First-principles data

* PbLa3O2 [I4/mmm]: r2SCAN ratio of the second-largest to the largest principal plasma energy 1, solar absorptance α_s (flat surface) 57 %, visible light transmission (VLT) at 200 nm film thickness 0.00 %, −ε_1/ε_2 at 555 nm 0.00, reflectance (555 nm) 44 %, polarised reflectance contrast ΔR at 555 nm 2 points
* In3Te2Se2 [R-3m]: r2SCAN+rVV10 ratio of the second-largest to the largest principal plasma energy 1, solar absorptance α_s (flat surface) 60 %, visible light transmission (VLT) at 10 nm film thickness 44 %, −ε_1/ε_2 at 633 nm 0.00, reflectance (633 nm) 33 %, polarised reflectance contrast ΔR at 633 nm 5 points